Calculated properties

formula	space group	theory	enthalpy of formation [eV/atom]
ReSi2O6	P-31m	DFT-r2SCAN	-2.4